Simulation summary

ZnGeO3 (Pnma)
functional: HSE06+BSE
reflectivity at 589 nm: 12.32 %
n at 589 nm: 2.082

Pt3CuAl4 (Pmmm, orthorhombic)
functional: GGA-PBEsol
reflectivity at 589 nm: 64.74 %
n at 589 nm: 2.490
extinction coefficient κ (λ = 589 nm): 4.008
extinction coefficient κ (λ = 193 nm): 1.901

3R-NbS2, at 1 GPa
functional: r2SCAN+D3(BJ)
reflectivity at 589 nm: 25.72 %
n at 589 nm: 3.026
extinction coefficient κ (λ = 589 nm): 0.297
n at 193 nm: 1.947
extinction coefficient κ (λ = 193 nm): 2.216

In3GaAs3Sb (P4/mmm, tetragonal)
functional: DFT-LDA
reflectivity at 589 nm: 71.05 %
n at 589 nm: 3.974
extinction coefficient κ (λ = 589 nm): 5.492
n at 193 nm: 1.036
extinction coefficient κ (λ = 193 nm): 2.259